DFT (r2SCAN) run on YBiO2Cl2 (P4mm) finished: total magnetic moment per atom = 0.00 μB/atom
DFT (r2SCAN) run on Ni₄ThCa (P6/mmm) (remark: the magnetic order is undecided) finished: total magnetic moment per atom = 0.00 μB/atom
DFT (r2SCAN) run on Ga₂MgCa₂ (P4/mbm) finished: total magnetic moment per atom = 0.00 μB/atom
DFT (r2SCAN) run on Er₂BaO₄ (Pnma) (remark: 4f moments left out) finished: total magnetic moment per atom = 0.00 μB/atom
DFT (r2SCAN) run on C11b Al₂Fe finished: total magnetic moment per atom = 0.00 μB/atom
DFT (r2SCAN) run on NiCo₂DyB₂ (Cmmm) (remark: 4f moments left out) finished: total magnetic moment per atom = 0.00 μB/atom
DFT (r2SCAN) run on SnRh₃B (P4/mbm) finished: total magnetic moment per atom = 0.00 μB/atom
r2SCAN+U run on K4FeCrO8 (Cm) (remark: the magnetic order is undecided) finished: total magnetic moment per atom = 0.00 μB/atom